DFT results

formula & case & method & remark & result \\
\hline
amorphous SiO2 with 4.1 OH groups/nm² & C atom (in C3H9OSi; bonded to 3 H and O) of the adsorbed product of the step O-H* + SiMe3(OMe) → O-SiMe2(OMe)* + CH4, adsorbed at an areal density of 0.69/nm² & r2SCAN ΔSCF on r2SCAN+rVV10 geometries & not checked against measurements; one small patch, and a learned potential made the glass; the surface is metastable, as it has a lower form; the product may have lower forms & core-level C 1s binding-energy shift (relative to C bonded to 3 H and O in gaseous SiMe3(OMe)) 0.07 eV; initial-state part of the C 1s shift (relative to C bonded to 3 H and O in gaseous SiMe3(OMe)) 0.83 eV; final-state (screening) part of the C 1s shift (relative to C bonded to 3 H and O in gaseous SiMe3(OMe)) -0.76 eV \\
gaseous Sn(tBu)(NMe2)2 & name: (tert-butyl)bis(dimethylamido)tin & binary-encounter-Bethe (BEB) theory on Hartree-Fock orbitals with an ωB97M-V threshold & not checked against measurements & total ionization cross section at an incident electron energy of 8 eV 0.274 Å²; total ionization cross section at an incident electron energy of 10 eV 0.923 Å²; total ionization cross section at an incident electron energy of 12 eV 2.05 Å²; total ionization cross section at an incident electron energy of 15 eV 4.51 Å²; total ionization cross section at an incident electron energy of 20 eV 10.9 Å²; total ionization cross section at an incident electron energy of 30 eV 20.6 Å² \\
amorphous InGaZnO4 of low density (4.75 g/cm³) & In atom (neighbours O at 2.09, 2.10, 2.14, 2.21 and 2.22 Å; nearest metal Ga at 2.99 Å; 3.76 Å from the defect) at an O vacancy holding one H (charge 0; as H on metal; the missing O was bonded to 1 In, 1 Ga and 1 Zn; nearest metals In at 1.7 Å, Zn at 2.2 Å, Zn at 3.2 Å, In at 3.4 Å and Ga at 3.4 Å) & r²SCAN & a learned potential made the glass; this form is never the stable one in HSE06 & s-like net spin within the atom's PAW radius 0.004 electrons; p component of the local spin magnetization in the PAW sphere 0.002 electrons; d component of the site-projected spin magnetisation (PAW sphere) 0.000 electrons \\
interstitial H near the interface of amorphous Al2O3 on amorphous InGaZn4O7 & 1.2 Å into the amorphous InGaZn4O7 from interface 1, bonded to 1 O at charge +1, bonded to 1 In at charge -1, Fermi level at the VBM of amorphous InGaZn4O7, against H2 molecules & HSE06 & one site in one model; not checked against measurements & E_form(q = 0) 2.48 eV; E_form(q = -1) 4.17 eV \\